{"formula": "KCdCl3", "sg": "No. 62", "xc": "r²SCAN+rVV10", "mean onsite force constant of the potassium atoms [N/m]": 29, "mean onsite force constant of the cadmium atoms [N/m]": 93, "mean onsite force constant of the chlorine atoms [N/m]": 59}
{"formula": "RbB3N2H12", "sg": "No. 14", "xc": "r2SCAN", "mean onsite force constant of the rubidium atoms [N/m]": 27, "mean onsite force constant of the boron atoms [N/m]": 517, "mean onsite force constant of the nitrogen atoms [N/m]": 806, "mean onsite force constant of the hydrogen atoms [N/m]": 186}
{"formula": "DyFeO3", "sg": "No. 62", "xc": "r²SCAN+U", "mean onsite force constant of the dysprosium atoms [N/m]": 224, "mean onsite force constant of the iron atoms [N/m]": 256, "mean onsite force constant of the oxygen atoms [N/m]": 182}
{"formula": "InVO4", "sg": "No. 30", "xc": "r2SCAN", "mean onsite force constant of the indium atoms [N/m]": 248, "mean onsite force constant of the vanadium atoms [N/m]": 581, "mean onsite force constant of the oxygen atoms [N/m]": 228}
{"formula": "Li2WO4-IV", "xc": "r2SCAN", "mean onsite force constant of the lithium atoms [N/m]": 56, "mean onsite force constant of the tungsten atoms [N/m]": 796, "mean onsite force constant of the oxygen atoms [N/m]": 260}
{"formula": "bertrandite (Be4Si2O7(OH)2)", "xc": "r2SCAN", "mean onsite force constant of the beryllium atoms [N/m]": 267, "mean onsite force constant of the hydrogen atoms [N/m]": 285, "mean onsite force constant of the silicon atoms [N/m]": 780, "mean onsite force constant of the oxygen atoms [N/m]": 395}
{"formula": "Tl2Sr3I8", "sg": "No. 12", "xc": "r²SCAN+rVV10", "mean onsite force constant of the thallium atoms [N/m]": 22, "mean onsite force constant of the strontium atoms [N/m]": 67, "mean onsite force constant of the iodine atoms [N/m]": 36}
{"formula": "ZnAu2O4", "sg": "No. 141", "xc": "r2SCAN", "mean onsite force constant of the zinc atoms [N/m]": 159, "mean onsite force constant of the gold atoms [N/m]": 485, "mean onsite force constant of the oxygen atoms [N/m]": 242}
{"formula": "Ba2MgTeO6", "sg": "No. 225", "xc": "r2SCAN", "mean onsite force constant of the barium atoms [N/m]": 130, "mean onsite force constant of the magnesium atoms [N/m]": 116, "mean onsite force constant of the tellurium atoms [N/m]": 729, "mean onsite force constant of the oxygen atoms [N/m]": 187}
{"formula": "Mg6MnVO8", "sg": "P4/mmm", "xc": "r²SCAN+U", "mean onsite force constant of the magnesium atoms [N/m]": 174, "mean onsite force constant of the manganese atoms [N/m]": 185, "mean onsite force constant of the vanadium atoms [N/m]": 268, "mean onsite force constant of the oxygen atoms [N/m]": 185}
{"formula": "AgGaTe2", "sg": "No. 160", "xc": "r²SCAN+rVV10", "mean onsite force constant of the silver atoms [N/m]": 71, "mean onsite force constant of the gallium atoms [N/m]": 94, "mean onsite force constant of the tellurium atoms [N/m]": 108}
{"formula": "Ba2MnScTe5", "sg": "No. 36", "xc": "r²SCAN+rVV10", "mean onsite force constant of the barium atoms [N/m]": 60, "mean onsite force constant of the manganese atoms [N/m]": 102, "mean onsite force constant of the scandium atoms [N/m]": 77, "mean onsite force constant of the tellurium atoms [N/m]": 71}